| compound | space group | system | functional | cell parameter a [Å] | c-axis length [Å] | mean dopant–neighbour distance over the 6 closest atoms [Å] | change in cell volume per atom [%] |
|---|---|---|---|---|---|---|---|
| rhombohedral yttrium titanium aluminum oxide YTiAl2O6 | R3 | Pb-for-Al substitution (site 1 of 2), doped with 12.5% lead | DFT-r2SCAN | 5.229 | 13.66 | 2.415 | 4.956 |